Benchmark for RbTlO2 (R-3m)

### Lattice constant a
| source | value | notes |
|---|---|---|
| DFT-PBEsol | 3.481 Å | calculated |
| lab | 3.46 Å | α-NaFeO2 type |
| lab | 3.458 Å | CsCl2I type |

### Lattice constant c
| source | value | notes |
|---|---|---|
| DFT-PBEsol | 18.99 Å | calculated |
| lab | 19.1 Å | α-NaFeO2 type |
| lab | 19.14 Å | CsCl2I type |